At the detailed balance with unit sticking on rev-vdW-DF2 level, adsorbed PH3 on Ni–Si-terminated NiSi(010) (lattice constants ordered b < a < c) (remark: this method missed its lab check on binding energies) shows a log10(k_des/s⁻¹) at 200 °C of 5.8, a log10(k_des/s⁻¹) at 300 °C of 7.4 and a log10(k_des/s⁻¹) at 400 °C of 8.6.
At the detailed balance with unit sticking on r2SCAN+rVV10//rev-vdW-DF2 level, MoF5(ads) on Mo(111) (remark: the same calculation in rev-vdW-DF2 missed its lab check on binding energies; some starts fell apart, so it may be short-lived) shows a log10(k_des/s⁻¹) at 200 °C of -40.2, a log10(k_des/s⁻¹) at 300 °C of -29.9 and a log10(k_des/s⁻¹) at 400 °C of -22.7.
At the detailed balance with unit sticking on RPBE//rev-vdW-DF2 level, HCN(ads) on Rh(111) (remark: the same calculation in rev-vdW-DF2 missed its lab check on binding energies) shows a log10(k_des/s⁻¹) at 200 °C of 8.8, a log10(k_des/s⁻¹) at 300 °C of 10.2 and a log10(k_des/s⁻¹) at 400 °C of 11.1.
At the detailed balance with unit sticking on r2SCAN+rVV10//rev-vdW-DF2 level, the ruthenium acetylacetonate complex Ru(acac)3 adsorbed on Ru(10-15) (acac: acetylacetonate) (remark: the same calculation in rev-vdW-DF2 missed its lab check on binding energies) shows a log10(k_des/s⁻¹) at 200 °C of -46.3, a log10(k_des/s⁻¹) at 300 °C of -34.3 and a log10(k_des/s⁻¹) at 400 °C of -25.9.
According to detailed balance with unit sticking on optB88-vdW//rev-vdW-DF2, Al(EtCp)Cl2 adsorbed on Al/Ir-terminated IrAl(110) (remark: the same calculation in rev-vdW-DF2 missed its lab check on binding energies) has a log10(k_des/s⁻¹) at 200 °C of -11.7, a log10(k_des/s⁻¹) at 300 °C of -6.3 and a log10(k_des/s⁻¹) at 400 °C of -2.5.
According to detailed balance with unit sticking on r2SCAN+rVV10//rev-vdW-DF2, Ir(CH2CHCH2)(CO)3(ads) on Ir(111) (remark: the same calculation in rev-vdW-DF2 missed its lab check on binding energies; a bond is so stretched that an adsorbate may be little more than its pieces; a ligand is bound by another atom than usual; some starts fell apart, so it may be short-lived) has a log10(k_des/s⁻¹) at 200 °C of -27.9, a log10(k_des/s⁻¹) at 300 °C of -19.6 and a log10(k_des/s⁻¹) at 400 °C of -13.7.
At the detailed balance with unit sticking on optB88-vdW//rev-vdW-DF2 level, cyclo[CH2CH2CH2CHCH]/Al3Ti(110) adsorption system (Al-terminated surface) (remark: the same calculation in rev-vdW-DF2 missed its lab check on binding energies) shows a log10(k_des/s⁻¹) at 200 °C of 10.5, a log10(k_des/s⁻¹) at 300 °C of 11.4 and a log10(k_des/s⁻¹) at 400 °C of 12.0.
According to detailed balance with unit sticking on rev-vdW-DF2, Al(CH3)3 on the γ-TiAl(110) surface terminated by Al (remark: this method missed its lab check on binding energies; some starts fell apart, so it may be short-lived) has a log10(k_des/s⁻¹) at 200 °C of 8.1, a log10(k_des/s⁻¹) at 300 °C of 9.7 and a log10(k_des/s⁻¹) at 400 °C of 10.9.